Simulation summary

Compound & Case & Theory & Energy difference ΔE with respect to the unstrained lattice [meV atom⁻¹] & Average of the two in-plane principal stresses (tension taken as positive) [GPa] \\
\hline
rock-salt aluminum nitride & ε$_{biax}$ = -2.4% in the (001) plane & DFT (PBEsol) & 16.31 & -13.88 \\